formula	symmetry	case	functional	result
Na$_2$Be$_5$O$_6$	P-4m2	-	HSE06	calculated band gap E$_g$ 5.5 eV
MoTeSe	P321	-	HSE06	calculated minimum vertical gap between the valence and conduction bands 1.26 eV
La12BiMg3Al5Se27	P1	-	r2SCAN	E$_{form}$ -1.9 eV atom⁻¹
BaYScO$_4$	Pnma	-	HSE06	calculated band gap E$_g$ 4.7 eV
Al$_2$SeO$_6$	P4$_2$/mnm	-	r2SCAN	theoretical density 4.76 g/cm³; cohesive energy per atom 5.06 eV atom⁻¹
Cu$_2$HgSnSe$_2$S$_2$	C2	-	r2SCAN	shear modulus of elasticity 23 GPa; tensile modulus 62 GPa
pyrochlore lutetium titanate	-	compare: structure	PBEsol against the same structure relaxed again	PBEsol total energy minus that of the lower structure in the attempt's report 4 meV atom⁻¹
MnCo4Al5	R-3m	-	r²SCAN, harmonic	min ω$_{opt}$(Γ) (r2SCAN, < 0 if imaginary) 131 cm⁻¹; highest optical phonon frequency at the Gamma point calculated with r2SCAN without LO/TO splitting 383 cm⁻¹; ω$_{min}$ at cell-doubling q-points (r2SCAN, negative if imaginary) 75 cm⁻¹; most negative vibrational frequency with the r2SCAN meta-GGA (0 if all frequencies are real) 0 cm⁻¹; r²SCAN maximum phonon frequency ω$_{max}$ 408 cm⁻¹; average phonon frequency ⟨ω⟩ calculated with r2SCAN 264 cm⁻¹